| formula | functional | total energy change from the initial state [eV] |
|---|---|---|
| Si: silicon with 1 C, 1 F and 1 H added, and 2 Si removed, structure 2de668 | PBEsol | 0.10 |